Calculated properties

Al$_3$InP$_2$Sb$_2$ (No. 8) / PBE / empirical Vickers hardness estimate 4.981 GPa / longitudinal wave velocity of the polycrystalline aggregate 5.108 km s⁻¹ / S-wave velocity of the polycrystalline material 2.901 km s⁻¹ / Debye characteristic temperature from elastic data 321.9 K
Y4As2S3 (P-6m2) / LDA / calculated density 4.621 g/cm³ / average nearest-neighbor distance 2.697 Å / lattice parameter along the a axis 8.117 Å / unit cell dimension c 3.789 Å / average distance d$_{avg}$ from As to the 6 nearest atoms 3.013 Å
Sn3S2Se4 (C2/m) / PBE+D3(BJ) / heat of formation -0.4 eV/atom
PbCd$_5$Se$_2$S$_3$Te (No. 8) / SCAN (remark: doubtful: it includes the strain energy of another functional's geometry) / heat of formation -0.6 eV/atom
Ba2N (R-3m) / PET-MAD-S 1.6 (machine-learned potential) / heat of formation -0.6 eV/atom
MnZnAl$_4$Te$_8$ (No. 1), neutral interstitial lithium, vs. pure elements, 28 atoms/cell / PBE (remark: doubtful: it includes the strain energy of another functional's geometry) / ΔE$_f$ -0.5 eV
RuNiGeSi (No. 11), (001) slab, 19.4 Å slab / optB86b-vdW / work function 4.7 eV
SnGeS$_2$Se$_2$ (No. 6) / MACE-MPA-0+D3(BJ) (machine-learned potential) / G$_{VRH}$ 17.92 GPa / E$_{VRH}$ 45.90 GPa / VRH Poisson's ratio 0.281
titanium orthosilicate (TiSiO$_4$) (No. 65) / LDA / heat of formation -3.2 eV/atom
InGaS$_2$ (No. 31) / PBEsol / lattice parameter along the a axis 3.772 Å / b-axis lattice constant 4.467 Å / unit cell dimension c 10.14 Å
wurtzite indium antimonide (No. 186), (11-20) slab, 6.9 Å slab / HSE06 / ionization potential 5.3 eV; vs measured: InSb (F-43m): ionisation energy = 4.77 eV (photothreshold)
La2LuYO6 (Pm) / r2SCAN (remark: doubtful: it includes the strain energy of another functional's geometry) / E$_{mix}$ (ref. La$_3$YO$_6$ and Lu$_3$YO$_6$, both Pm) 10.14 meV atom⁻¹
bcc tungsten, (111) slab, 6.4 Å slab / r2SCAN / average DOS within approximately ±0.2 eV of the Fermi level 0.835 states/eV per atom
2H-WSSe (No. 186), ultrathin sheet, 2-layer-thick film / LDA / directionally averaged hole effective mass (harmonic mean) 1.122 m0
MnP-type nickel monosilicide (No. 62), (001) slab, 11.2 Å slab / optB88-vdW / average DOS within approximately ±0.2 eV of the Fermi level 0.404 states/eV per atom
SnSiO$_4$ (No. 65), (010) slab, 9.7 Å slab / PBE / ionization potential 6.9 eV
gallium arsenide (GaAs) (No. 119), iron incorporated on the gallium sublattice, +3% biaxial strain in the (001) plane, 1/16 doping / PBEsol (remark: doubtful) / total magnetic moment per cell 4.147 μB / maximum spin magnetic moment on a single atom 2.977 μB
TaW (No. 65), (010) slab, 11.6 Å slab / RPBE / work function 4.7 eV
NbWS$_2$Se$_2$ (No. 8) / optB86b-vdW / average DOS within approximately ±0.2 eV of the Fermi level 0.491 states/eV per atom
NaLiMn$_2$S$_4$ (No. 25), arsenic incorporated on the sulfur sublattice (site 1 of 4), 25% As-doped / WC (remark: not the ground state) / average DOS within approximately ±0.4 eV of the Fermi level 0.301 states/eV per atom / spin polarization P close to the Fermi level 27.82 % / total magnetic moment per cell 7.006 μB / maximum spin magnetic moment on a single atom 3.495 μB
B3 aluminum phosphide, (110) slab, 5.8 Å slab / PW91 / ionization potential 5.6 eV
potarite (PdHg) (P4/mmm), Al substituting for Hg, 1 in 16 / PBE / average DOS within approximately ±0.4 eV of the Fermi level 0.309 states/eV per atom
2H-chromium diselenide, neutral selenium-site vacancy, biaxial ε$_∥$ = +1% on (0001), 24 atoms/cell / rev-vdW-DF2 (remark: doubtful) / total magnetic moment per cell 4.083 μB / maximum spin magnetic moment on a single atom 1.695 μB
Al$_2$NP (No. 156) / LDA / heat of formation -0.9 eV/atom
InGa$_3$P$_3$Sb (No. 1) / LDA (remark: doubtful: the gap is so narrow that the bands may be inverted) / electron effective mass m* 0.05 m0
InAl2As2P (P3m1), neutral P-on-As antisite (next to 3 Al and 1 In), 54-atom cell / r2SCANh / theoretical largest gap near E$_F$ 2.383 eV / theoretical electronic gap between occupied and empty levels 2.383 eV
Sb2Te3 (Immm), (010) surface, 12.5 Å film / PBE+D3(BJ) / work function 4.1 eV; vs measured: Sb2Te3 (R-3m): work function = 4.45 eV (bulk material value)
rutile hafnium oxide, (100) slab, 12.0 Å slab / PBEsol / electron affinity 3.6 eV; vs measured: HfO2 (phase not stated): electron affinity = 2.7 eV
YAgO$_2$ (No. 194), nitrogen incorporated on the oxygen sublattice, 1 out of 16 / PBEsol / substitution energy E$_{sub}$ 5.0 eV
LaCu$_2$Sn$_2$ (No. 129), (100) slab, 4.5 Å slab / LDA (remark: doubtful) / average DOS within approximately ±0.2 eV of the Fermi level 0.363 states/eV per atom
Al$_4$P$_2$AsSb (No. 160), (11-20) slab, 6.0 Å slab / PBEsol / average nearest-neighbor distance 2.397 Å / vertical distance between the film's topmost and bottommost nuclei 4.967 Å / minimum atomic pair distance r$_{min}$ 2.322 Å
YTiGe (No. 129), (100) slab, 6.0 Å slab / PBEsol / average nearest-neighbor distance 2.735 Å / vertical distance between the film's topmost and bottommost nuclei 4.019 Å / minimum atomic pair distance r$_{min}$ 2.608 Å